When Al2GeS [I-42d] (-0.5% equibiaxial strain in (110)) is calculated with SevenNet-l3i5 (machine-learned potential) (remark: without LO-TO splitting), the ω_max(Γ) is 323 cm-1.